Task: estimate the GGA-PBEsol result for NiPdCoFe (Pmmm) (-2% uniaxial strain along [100]).
Answer: density of states within about 0.2 eV of the Fermi level 0.707 states/eV per atom, spin polarisation near the Fermi level -59.34 %, largest spin moment on one atom 2.836 μB, energy relative to the unstrained cell 1.908 meV/atom and uniaxial stress, positive in tension -2.670 GPa

Task: estimate the DFT-LDA result for MnPTe3 (C2/m).
Answer: density of states within about 0.2 eV of the Fermi level 0.425 states/eV per atom and largest spin moment on one atom 2.466 μB

Task: estimate the DFT-LDA result for AlNiCo (Cm) (-2% biaxial strain in the (001) plane).
Answer: density of states within about 0.2 eV of the Fermi level 1.063 states/eV per atom, spin polarisation near the Fermi level -9.67 % and largest spin moment on one atom 0.284 μB

Q: What does PBEsol+SOC give for InBSb2 (P-4m2) (+3% biaxial strain in the (100) plane)?
A: The density of states within about 0.2 eV of the Fermi level is 0.266 states/eV per atom and the mean Fermi velocity is 5.359 10⁵ m/s.

Q: What does BLYP give for ordered Sn0.4Ge0.2Si0.4 (Imm2)?
A: The density of states within about 0.2 eV of the Fermi level is 0.060 states/eV per atom.

Task: estimate the GGA-PBE result for TaNb2VC4 (R3m).
Answer: density of states within about 0.2 eV of the Fermi level 0.405 states/eV per atom

Q: What does GGA-PBEsol give for NbSi4C3Ge2 (P3m1) (at 6 GPa)?
A: The density of states within about 0.2 eV of the Fermi level is 0.369 states/eV per atom.

Task: estimate the WC result for Au2CuInSn4 (P2/m) (+2.25% uniaxial strain along [100], other dimensions held).
Answer: density of states within about 0.2 eV of the Fermi level 0.439 states/eV per atom